DFT results

fluorite TbO$_2$ [Fm-3m, No. 225] (valence configuration includes 4f) was studied in PBEsol+U (remark: in its own antiferromagnetic order), where its net spin moment equals 0.0 μB per atom.